the gas-phase protolysis Pt(CH3)CpI2 + HI → PtCpI3 + CH4 | ωB97M-V//ωB97X-D3(BJ) (remark: this method missed its lab check on activation energies) | activation enthalpy at 298 K (from separated reactants, singlet path) 142.3 kJ/mol